At the DFT-r2SCAN level, Cu3P4O14 (P2_1/c) shows an average net Bader charge per Cu atom of 1.44 e, an average net Bader charge per P atom of 3.87 e and an average net Bader charge per O atom of -1.41 e.
According to DFT-r2SCAN, Ag2TaV2S6 (P-1) has an average net Bader charge per Ag atom of 0.46 e, an average net Bader charge per Ta atom of 2.19 e, an average net Bader charge per V atom of 1.46 e and an average net Bader charge per S atom of -1.01 e.
At the DFT-r2SCAN level, the Fe-Co compound Fe2Co (C2/m) shows an average net Bader charge per Fe atom of 0.10 e and an average net Bader charge per Co atom of -0.20 e.
According to DFT-r2SCAN, the palladium silver telluride Pd14AgTe (Amm2) has an average net Bader charge per Pd atom of -0.04 e, an average net Bader charge per Ag atom of 0.15 e and an average net Bader charge per Te atom of 0.43 e.
According to DFT-r2SCAN, the Nb-W compound NbW2 (I4/mmm) has an average net Bader charge per Nb atom of 0.73 e and an average net Bader charge per W atom of -0.37 e.
At the DFT-r2SCAN level, Ir2Pr2O7 pyrochlore shows an average net Bader charge per Pr atom of 2.23 e, an average net Bader charge per Ir atom of 1.78 e and an average net Bader charge per O atom of -1.15 e.
According to r²SCAN+rVV10, CsTeSe3 (P2_1/c) has an average net Bader charge per Cs atom of 0.80 e, an average net Bader charge per Te atom of 0.36 e and an average net Bader charge per Se atom of -0.39 e.
According to DFT-r2SCAN, Ca3Ni2Al2 (Pbcm) has an average net Bader charge per Ca atom of 1.29 e, an average net Bader charge per Ni atom of -1.92 e and an average net Bader charge per Al atom of -0.01 e.
According to r²SCAN+rVV10, the nickel gold telluride Ni3Au3Te8 (R-3m) has an average net Bader charge per Ni atom of 0.13 e, an average net Bader charge per Au atom of -0.32 e and an average net Bader charge per Te atom of 0.07 e.
According to r²SCAN+rVV10, the sodium lithium hafnium chloride NaLiHfCl6 (P-31c) has an average net Bader charge per Na atom of 0.89 e, an average net Bader charge per Li atom of 0.91 e, an average net Bader charge per Hf atom of 2.51 e and an average net Bader charge per Cl atom of -0.72 e.
According to DFT-r2SCAN, strontium orthostannate (P4_2/ncm) has an average net Bader charge per Sr atom of 1.60 e, an average net Bader charge per Sn atom of 2.55 e and an average net Bader charge per O atom of -1.44 e.
According to DFT-r2SCAN, the iridium gallium germanide IrGaGe2 (Cmcm) has an average net Bader charge per Ir atom of -1.13 e, an average net Bader charge per Ga atom of 0.62 e and an average net Bader charge per Ge atom of 0.25 e.
According to DFT-r2SCAN, ZnIn2TiO6 (R3) has an average net Bader charge per Zn atom of 1.35 e, an average net Bader charge per In atom of 1.98 e, an average net Bader charge per Ti atom of 2.33 e and an average net Bader charge per O atom of -1.27 e.
At the DFT-r2SCAN level, the ytterbium manganese sulfide Yb2MnS4 (Fd-3m) shows an average net Bader charge per Yb atom of 1.85 e, an average net Bader charge per Mn atom of 1.31 e and an average net Bader charge per S atom of -1.25 e.
According to r²SCAN+U+rVV10, the potassium titanium iodide KTiI3 (P1) has an average net Bader charge per K atom of 0.85 e, an average net Bader charge per Ti atom of 1.36 e and an average net Bader charge per I atom of -0.74 e.
According to DFT-r2SCAN, YPd6Sn4 (P-6m2) has an average net Bader charge per Y atom of 1.72 e, an average net Bader charge per Pd atom of -0.56 e and an average net Bader charge per Sn atom of 0.41 e.